DFT results

Crystal	Space group	Theory	Remark	Lowest zone-centre optic mode frequency (negative when imaginary) [cm-1]
Ba2Sr2P2O	I4/mmm	GAM	-	44.52
Ba2 Cd1 O6 Se1	Fm-3m	PET-OMAD-S (machine-learned potential)	-	59.42
Hg1 Na1 Sb1 Te4	I-4	MACE-MPA-0 (machine-learned potential)	doubtful: it relaxed to a cell whose proportions differ from the given one's by over 8%	20.80
Hg6 Mg1 Se5 Te2	R3m	GGA-PBEsol	-	13.52